Calculated properties

According to harmonic transition-state theory on r²SCAN+rVV10//rev-vdW-DF2, the loss of one I atom from adsorbed MoO2I2 to the Mo(110) surface, leaving MoO2I* and I*, at an oxygen precoverage of 10.7 atoms per nm² (1.12 nm² surface supercell) (remark: the same calculation in rev-vdW-DF2 missed its lab check on clean surfaces' barriers; the layer rearranges into a higher form than its reference, and a lower one may exist; the layer has a lower arrangement that the search missed; the barrier may be far too high, as the path may not begin at the reactant's lowest pose; no saddle was found on the path) has a log10 k_b (s⁻¹ per site, unit coverages) at 300 °C of 3.5.
According to DFT (PBEsol), the B step (close-packed, with a triangular microfacet) on the (111) surface of CoSi2 (fluorite structure, unreconstructed, terrace ending in a whole Si-Co-Si layer, one layer high, from the vicinal (553) surface with terraces 14.1 Å wide, second lowest-energy edge termination in PBEsol at midway chemical potentials, whose least coordinated atom is Si with 4 neighbours, with 1 more Si atom per period than the crystal and its terraces would have) (remark: the same calculation in r2SCAN+rVV10 missed its lab check) has a step-edge formation energy per repeat (Δμ at the centre of the window between the elemental limits) of 1188 meV, an E_step per unit length (μ midway between the pure-element limits) of 316.3 meV/Å, a step formation energy per period in the Co-rich limit (μ_Co of pure Co) of 1626 meV and a step formation energy per period in the Si-rich limit (μ_Si of pure Si) of 751 meV.
At the r2SCAN meta-GGA level, Se migration by the vacancy mechanism in 4H-SiC (space group P63mc) (path: the lowest for long-range travel within one plane, on Si's site, paired with a vacancy of Si, charge +1) (remark: a rival form or path lies close; the supercell may bias an open shell's anisotropy; not checked against measurements) shows an activation energy for migration under hydrostatic strain, volume change -1.5% of 6.188 eV, an activation energy for migration under hydrostatic strain, volume change +1.5% of 5.760 eV, an activation energy for migration under -2% biaxial strain in the (001) plane of 6.587 eV, an activation energy for migration under +2% biaxial strain in the (001) plane of 5.370 eV, a migration energy at -1% strain under uniaxial stress along [100], most favorable orientation of 6.154 eV and a migration energy at +1% strain under uniaxial stress along [100], most favorable orientation of 5.867 eV.
At the ωB97M-V/SMD//B3LYP-D4 level, the aqueous cleavage of the Si-N bond of SiF3-N(SiH3)2 (a cluster model of silicon nitride) by HO2⁻ (keeping its O-O bond) (3 further explicit waters, etchant at 1 mol/L, associative path) (remark: this method missed its lab check; ωB97M-V's Si-N barriers are far below those from measured etch rates) shows an effective activation Gibbs energy at 25 °C (maximum rise above the lowest preceding minimum, reactants and off-path minima included) of 78.9 kJ/mol and a log₁₀(k_TST/s⁻¹) per bond (25 °C, [etchant] = 1 M) of -1.0.
At the r²SCAN+rVV10 level, a short-circuited MoN(0001)/ZrO2(111)/MoN(0001) capacitor with a polar Pca2_1 film and Mo-terminated electrodes (monodomain ferroelectric 6 cation layers thick, NiAs-phase MoN strained to be commensurate with it, sharp interfaces, zero of polarization at cubic fluorite) (remark: not checked against measurements; the film became distorted at an interface) shows an out-of-plane electric field E_film (negative if opposed to the polarization P) of -1.4 MV/cm.
At the harmonic transition-state theory on r²SCAN+rVV10//rev-vdW-DF2 level, the reaction Ti(NH2)CpCl* → TiCpCl* + NH2* on N/Ti-terminated TiN(100) (remark: the same calculation in rev-vdW-DF2 missed its lab check on barriers) shows a log10(k_f/s⁻¹) at 200 °C of 0.6, a log10(k_f/s⁻¹) at 300 °C of 2.8, a log10(k_f/s⁻¹) at 400 °C of 4.3 and a log10 k_b (s⁻¹ per site, unit coverages) at 300 °C of 11.3.
At the CCSD(T)//PBE0-D3(BJ) level, the gas-phase reaction Mg(nPr)Cl → MgCl + nPr (remark: not checked against measurements) shows a bond dissociation enthalpy (BDE) at 298 K of 245.3 kJ/mol.
At the HSE06 hybrid DFT level, substitutional defect Mn_Mo in an unsupported 2H-MoSe2 sheet one monolayer thick (remark: such values missed their lab check) shows a (+1/0) thermodynamic transition level above the valence band edge of 0.55 eV, a (+1/0) thermodynamic transition level below the conduction band edge of 1.42 eV, an absolute (+1/0) transition level (vacuum level = 0) of -5.17 eV, a (0/−1) thermodynamic transition level above the valence band edge of 1.35 eV, a (0/−1) thermodynamic transition level below the conduction band edge of 0.63 eV and an absolute (0/-1) transition level (vacuum level = 0) of -4.38 eV.
According to r²SCAN+rVV10, the ligand transfer F* + SiBr4 → Br* + SiFBr3, which hands Br to a top Ga atom (originally bonded to 3 F and 2 O) on fluorinated β-Ga2O3(010) with 11.6×10¹⁴ F/cm² (surface unit cell of 1.37 nm²) (remark: not checked against measurements; the surface is metastable, as it has a lower form) has a reactant adsorption energy before reaction (negative means binding) of -0.93 eV, an energy of reaction between the separated reactants and the separated products of -0.97 eV, an E(adsorbed products) − E(separated reactants) of -1.64 eV, a product desorption energy of 0.68 eV and a ΔE (separated reactants → separated products, most stable surface structure found) of -1.14 eV.
At the LAK on r²SCAN geometries level, an O atom (bonded to 2 In and 2 Zn; 3.50 Å from the defect) at an O vacancy holding one H (charge +1; as H on metal; the missing O was bonded to 1 In and 3 Zn; nearest metals Zn at 1.9 Å, Zn at 2.3 Å, In at 2.6 Å, Zn at 2.9 Å and Ga at 3.2 Å) in a-InGaZnO4 cooled at a rate of 270 × 10¹² K/s (remark: such values missed their lab check; a learned potential made the glass; includes a lasting rearrangement of the glass) shows a ¹⁷O quadrupolar coupling constant C_Q of 4.51 MHz.
At the HSE06 on r²SCAN+rVV10 geometries level, a 3-layer stack of MoSi2N4 in AbBcBbA BcCaCcB CbBaBbC stacking (sites lettered from the bottom, anions in capitals) (remark: not checked against measurements) shows an avg. ESP at layer 2 atoms minus avg. ESP at layer 1 atoms (bottom-up numbering) of 129.1 mV and an avg. ESP at layer 3 atoms minus avg. ESP at layer 2 atoms (bottom-up numbering) of -2.1 mV.
At the r²SCAN+rVV10 level, Gd-doped tetragonal (P42/nmc) ZrO2 with Gd on 6.25% of cation sites and compensating vacancies on 1.56% of O sites (+2% biaxial strain relative to the polar phase's (111) plane, lowest-energy orientation for this phase, one Zr30Gd2O63 SQS cell) (remark: not checked against measurements; the tetragonal cell is distorted, and is tetragonal only on average) shows a min(a_pc, b_pc, c_pc) of 5.137 Å, a length of the middle pseudocubic axis of 5.155 Å and a largest of the three pseudocubic cell lengths of 5.242 Å.